Crystal  Symmetry  Case  Method  Remark  Result
C2 adsorbed on Si-terminated C54-TiSi2(111)  -  -  optB88-vdW//rev-vdW-DF2  the same calculation in rev-vdW-DF2 missed its lab check  formation energy referenced to gas-phase CH4 and H2 3.59 eV
4H-carborundum  P6_3mc, #186  vacancy-Ti pair (V_C–Ti_Si), 4H polytype, charge -1, spin 1/2, on the hexagonal site of C and the quasi-cubic site of Si, about Cs symmetry  PBEsol on HSE06 geometries  -  net unpaired spin on all carbon atoms combined 0.29 electrons; net unpaired spin on all silicon atoms combined 0.43 electrons; net unpaired spin on all titanium atoms combined 0.28 electrons
pair of neutral He and Ar atoms in vacuum  -  lowest electronic state found, head-on collision, by centre-of-mass energy  scalar-relativistic PBE0  the same calculation in r2SCAN missed its lab check on noble gases' repulsion below 80 eV  distance of closest approach at 1 eV 1.869 Å; distance of closest approach at 3 eV 1.571 Å; distance of closest approach at 10 eV 1.218 Å; distance of closest approach at 30 eV 0.857 Å; distance of closest approach at 100 eV 0.547 Å; distance of closest approach at 300 eV 0.3587 Å
gaseous As(NH2)3  -  name: triaminoarsine  ωB97X-D3(BJ)  -  As Hirshfeld charge 0.30 e; lowest Hirshfeld charge on a single amido ligand -0.11 e; highest Hirshfeld charge on an NH2 ligand -0.09 e
gas-phase dissociative electron attachment e⁻ + SnH2(OMe2) → SnH(OMe2)⁻ (as loosely held pieces) + H  -  -  r2SCAN-D4//ωB97X-D3(BJ)  not checked against measurements  thermochemical threshold E_th(0 K) 1.70 eV
beta-trisilicon tetranitride  P6_3/m, #176  C in an interstitial position (C_i), charge +4, Cs symmetry  HSE06 at r2SCAN's lattice  -  ⟨d(C–N)⟩ over 3 N neighbors of the defect C 1.356 Å
oxygen vacancy (V_O) close to the interface of ZnO(11-20) with amorphous Al2O3  -  5.3 Å into the amorphous Al2O3 from interface 1, total charge +1, reaction: H in the O vacancy → the vacancy + H on a nearby anion  r2SCAN + harmonic transition-state theory  one path at one site in one model; the products have a lower arrangement; only H's modes are counted; no tunnelling; not checked against measurements  k_H/k_D for the reverse reaction at 125 °C 3.4; k_H/k_D for the reverse reaction at 400 °C 2.2
tantalum mononitride  P-6m2, #187  Mo atom occupying a Ta lattice site (Mo_Ta)  optB86b-vdW on r2SCAN geometries  not checked against measurements  Mo impurity formation energy, referenced to bulk Mo and bulk Ta 1.38 eV
TiN(100) (clean surface)  -  Cl atom (bonded to Al, and to Ti of the surface) of intact adsorbed AlMe2Cl, coverage 0.86 per nm²  RPBE ΔSCF on r2SCAN+rVV10 geometries  its lab check passed, but had no case like this; the hole is probably overscreened in this small cell  binding energy of the Cl 2p3/2 photoemission line (zero at the Fermi level, calibrated using one measured line) 199.94 eV
N-doped m-HfO2 (P21/c), 9.38% of anion sites substituted, with 4.69% compensating O vacancies  -  stress-free, Hf32O55N6 cell  r²SCAN  not checked against measurements  ε_∞ (mean) 4.78
bixbyite indium sesquioxide  -  Li atom occupying an In lattice site (Li_In), C2-symmetric In site, charge -2, no free-carrier scattering, 1e20 defects/cm³, 300 K, relaxation-time approximation  HSE06 (partly with r2SCAN force constants) + T-matrix and Boltzmann transport  the same calculation in r2SCAN missed its lab check on dopants that give free carriers; the defect's scattering is probably a little low; the change in the bonds probably reaches beyond the atoms calculated; rough, as an atom is too loosely held to be harmonic  phonon frequency at 50% thermal conductivity accumulation 1.2 THz; phonon mean free path Λ corresponding to a normalized cumulative thermal conductivity of 50% 150 nm
perovskite LaAlO3  -  (110) film at 0% biaxial strain, space group C2/c, pseudocubic axes a ≤ b, single domain at 0 K and fixed strain  LDA  not checked against measurements; its symmetry isn't settled  lowest principal static dielectric constant 24.2; intermediate principal component of the diagonalized static dielectric tensor 24.4; maximum principal static relative permittivity 27.7
gas-phase dissociative electron attachment e⁻ + InH(NMe2)2 → InH(NMe2) + NMe2⁻  -  -  r2SCAN-D4//ωB97X-D3(BJ)  not checked against measurements  thermochemical threshold E_th(0 K) 1.78 eV
1/4 ML Cl on Ir(111)  -  -  RPBE  the added element's arrangement is assumed  WF 5.0 eV
monoclinic HfO2  P21/c  Hg on Hf's site, in its lowest form at each charge  HSE06  the supercell may bias an open shell's anisotropy; not checked against measurements  defect level E(0/-1) − E_v, hydrostatic strain with ΔV/V₀ = -1.5% 1.356 eV; ε(0/-1) − E_VBM at -2% biaxial (001) strain 1.335 eV; CTL (0/-1) referenced to the valence band edge at -1% strain, uniaxial loading along [100] 1.378 eV; CTL (0/-1) referenced to the valence band edge at +1% strain, uniaxial loading along [100] 1.376 eV
Si(100)-(2×1), with one OH and one H on each dimer, and every OH on the same side of the row  -  O atom (bonded to Mo; one of 2 alike) of intact adsorbed MoO2Cl2, coverage 0.85 per nm²  HSE06 ΔSCF on r2SCAN+rVV10 geometries  its lab check passed, but had no case like this; at best metastable, as a reacted form is lower; less sure, as electrons probably drifted into a level that the hole pulls down  BE(O 1s) relative to E_vac of the surface prior to adsorption (single-line experimental calibration) 535.41 eV
TaI3 adspecies on the Si termination of TaSi2(10-12)  -  -  rev-vdW-DF2  this method missed its lab check; the surface itself rearranges  E_ads (negative if bound) -5.16 eV; formation energy referenced to solid Ta and gas-phase HI and H2 -4.74 eV
otherwise hydrogen-terminated Si(110) surface  -  reaction AsH3(g) → AsH2* + H* (dissociative adsorption) at two bonded surface atoms (bare Ge and bare Ge), 1.25 nm² cell  HSE06-D3(BJ)//r2SCAN+rVV10 with a ωB97M-V cluster correction  not checked against measurements  energy of adsorption before reaction, with negative values for bound states -0.76 eV; reaction energy with the separated reactants as the zero of energy, to the product -2.00 eV
gas-phase silylation Cu(dmap)2 + SiH4 → Cu(SiH3)(dmap) + Hdmap  -  Hdmap: 1-dimethylamino-2-propanol, dmap: 1-dimethylamino-2-propoxide  ωB97X-D3(BJ)  -  doublet TS entropy relative to isolated reactants (T = 298 K, p = 1 bar) -141.0 J/(mol K); ZPVE term in the enthalpy barrier for the doublet channel with respect to infinitely separated reactants -1.6 kJ mol⁻¹
amorphous indium zinc oxide with an atomic In:Zn ratio of 1:1  -  In atom (bonded to 6 O; 3.91 Å from the defect) at an O vacancy (charge 0; the missing O was bonded to 2 In and 1 Zn; nearest metals In at 1.7 Å, Zn at 1.7 Å, In at 1.8 Å, Zn at 3.4 Å and Zn at 3.5 Å)  r²SCAN  such values missed their lab check, which had only other elements; a learned potential made the glass  nuclear quadrupole interaction constant C_Q(¹¹⁵In) -159 MHz; asymmetry parameter of the nuclear quadrupole interaction 0.73
PbTiO3 perovskite  -  (001) film at 0% biaxial strain, space group Amm2  DD-PBE0 on r2SCAN+rVV10 geometries  not checked against measurements  calculated E_gap 3.0 eV
amorphous phase of In-Ga-Zn-O with 4:2:3 cation stoichiometry  -  O atom (bonded to 2 In and 2 Zn; 3.91 Å from the defect) at an O vacancy holding one H (charge -1; as H on metal; the missing O was bonded to 2 In and 2 Ga; nearest metals In at 1.5 Å, Zn at 1.7 Å, In at 2.3 Å, Ga at 2.8 Å and Ga at 3.7 Å)  HSE06 on r2SCAN geometries  such values missed their lab check; a learned potential made the glass; metals trap two of the electrons, and in HSE06 such forms are almost never as stable as charge +1  ¹⁷O quadrupole coupling constant (C_Q) 2.74 MHz
SiI3CH3 adsorbed on tetragonal MoSi2(110) with mixed Mo/Si termination  -  -  rev-vdW-DF2  -  ZPE change on adsorption 0 eV; Bader charge on the adsorbate (net) -0.58 e; adsorbate-induced work function change, one adsorbate per 1.25 nm² -0.06 eV; ω_max of the adsorbate (harmonic) 3028 1/cm
fluorinated α-Al2O3(0001), with 15.3 bridging F per nm²  -  surface Al atom (bonded to 2 F and 3 O, and to Si of the adsorbate; 0.7 Å below the adsorbate-free surface's top heavy atom) beside reacted SiH2 (turned into FH2Si (with F from the slab, on Al)), coverage 0.73 per nm²  r2SCAN ΔSCF on r2SCAN+rVV10 geometries  its lab check passed, but had no case like this; other products may be lower  Al 2p3/2 core-level shift with respect to the substrate line -0.42 eV; initial-state contribution to the Al 2p3/2 core-level shift relative to the substrate peak -0.23 eV; final-state contribution to the Al 2p3/2 core-level shift relative to the substrate peak -0.19 eV